Within DFT-r2SCAN, GaHo3O6 in Cmc21, no. 36 is found to have an rms vibrational amplitude of O in the a direction at 298 K of 0.077 Å, an rms vibrational amplitude of O in the b direction at 298 K of 0.075 Å and a u_rms,∥c(O, 298 K) of 0.072 Å.

BaO7SrTa2 in Immm, no. 71 was studied in DFT-r2SCAN, where its rms vibrational amplitude of Ta in the a direction at 298 K equals 0.060 Å, its rms vibrational amplitude of Ta in the b direction at 298 K equals 0.053 Å, its u_rms,∥c(Ta, 298 K) equals 0.060 Å, its rms vibrational amplitude of O in the a direction at 298 K equals 0.088 Å, its rms vibrational amplitude of O in the b direction at 298 K equals 0.084 Å and its u_rms,∥c(O, 298 K) equals 0.088 Å.

caesium tetrachlorocuprate in Pnma, no. 62 was studied in r²SCAN+rVV10, where its rms vibrational amplitude of Cs in the a direction at 298 K equals 0.170 Å, its rms vibrational amplitude of Cs in the b direction at 298 K equals 0.212 Å, its u_rms,∥c(Cs, 298 K) equals 0.168 Å, its rms vibrational amplitude of Cu in the a direction at 298 K equals 0.152 Å, its rms vibrational amplitude of Cu in the b direction at 298 K equals 0.157 Å and its u_rms,∥c(Cu, 298 K) equals 0.156 Å.

Within DFT-r2SCAN, superfluorous phase B (F4Mg10O14Si3) is found to have an rms vibrational amplitude of Mg in the a direction at 298 K of 0.066 Å, an rms vibrational amplitude of Mg in the b direction at 298 K of 0.069 Å, a u_rms,∥c(Mg, 298 K) of 0.068 Å, an rms vibrational amplitude of Si in the a direction at 298 K of 0.058 Å, an rms vibrational amplitude of Si in the b direction at 298 K of 0.054 Å and a u_rms,∥c(Si, 298 K) of 0.052 Å.